Simulation summary

[r2SCAN+rVV10] C11H8Cl2CuN2O in P-1: hole mass m_h at 6 degrees from [1−11] = 4.9 m₀, hole mass m_h at 3 degrees from [1−1−1] = 9.8 m₀
[r2SCAN shifted to the HSE06 gap] Na3H5Se4O16 in P-1, No. 2: long-wavelength refractive index = 1.61, high-frequency dielectric constant ε_∞ = 2.59, real part of the complex refractive index at 589 nm = 1.62, optical birefringence (λ → ∞) = 0.051, 589 nm birefringence = 0.052, Abbe's number = 56
[r2SCAN+rVV10] TiNb2S6 in C2/m, No. 12: volume per atom = 19.4 Å^3/atom
[r2SCAN meta-GGA] Pd3AuAs8 in R-3, No. 148: average Pd Bader charge = -0.11 e, average Au Bader charge = -0.27 e, average As Bader charge = 0.07 e
[r2SCAN meta-GGA] Ca2Au2Pb in P4/mbm: DOS at the Fermi level (SOC included) = 0.41 per eV per atom
[r2SCAN meta-GGA] Mn3Ni2Pt3 in Immm, No. 71 (remark: metallic, and in good metals electrons carry most of the heat): B/G = 2.19, longitudinal elastic wave velocity (v_l) = 4.77 km/s, speed of sound (transverse waves) = 2.54 km/s, v_m = 2.84 km/s, θ_Debye = 354 K, κ_ph,min = 0.96 W/m-K
[r2SCAN meta-GGA] ZrCo3P2 in C2/m, No. 12: magnetization = 0.13 T, spin polarisation P(E_F) = 33 %
[r2SCAN meta-GGA] Hf5Zn in P4/mmm, No. 123: calculated band gap with SOC = 0.00 eV
[r2SCAN meta-GGA] Ba2Pd6BSb in R-3m: width of the energy range where the principal components of Re ε differ in sign = 0.00 eV, interband ε_2 averaged over 800–2500 nm = 28
[r2SCAN+rVV10 shifted to the HSE06 gap] ordered KI0.5Cl0.5 in R-3m, No. 166: refractive index perpendicular to the c axis at 589 nm = 1.68, RI at 589 nm (along c) = 1.69
[r2SCAN meta-GGA] TiRh2Zn in P4/mmm: ε_2 at 0.5 eV excluding the intraband (Drude) term = 23, ε_2 at 0.75 eV excluding the intraband (Drude) term = 37, ε_2 at 1 eV excluding the intraband (Drude) term = 38, ε_2 at 1.25 eV excluding the intraband (Drude) term = 33, ε_2 at 1.5 eV excluding the intraband (Drude) term = 29, ε_2 at 2 eV excluding the intraband (Drude) term = 28
[r2SCAN meta-GGA] RbZn13 in Fm-3c, No. 226: volume-normalised absorption cross-section of a small spherical particle in water over 400–700 nm = 8.6 μm²/μm³, volume-normalised absorption cross-section of a small spherical particle in water over 700–1350 nm = 2.3 μm²/μm³